Simulation summary

Formula & System & Functional & C$_{Q}$(⁶⁹Ga) [MHz] & Nuclear quadrupole coupling asymmetry η & net spin within the atom's Voronoi cell [electrons] & Atomic s spin population ρ$_{s}$ (PAW sphere) [electrons] & p-projected spin magnetization within the atom's PAW sphere [electrons] & Integrated d spin density inside the atomic PAW sphere [electrons] \\
\hline
α-gallium(III) nitride & defect pair of the Ga vacancy and a B atom occupying a Ga lattice site, charge -1, spin 1, about C1 symmetry, nucleus: Ga with 4 N at 1.93 to 1.99 Å, 1.99 Å from the atom with the most spin & HSE06 & 18.0 & 0.08 & -0.007 & -0.006 & -0.012 & 0.007 \\